DFT results

[r2SCAN+rVV10 with HSE06 band edges] RbCaF₃(100) contacted by Al(100) (remark: this method failed a lab check: a barrier's change between two metals on one substrate): φBn = 2.75 eV, φBp = 5.97 eV
[r2SCAN+rVV10 with HSE06 band edges] CuInTe₂(110)/CuGaTe₂(110) heterointerface: valence band offset of CuInTe₂ with respect to CuGaTe₂ = -0.0253 eV, conduction band offset of CuInTe₂ with respect to CuGaTe₂ = -0.394 eV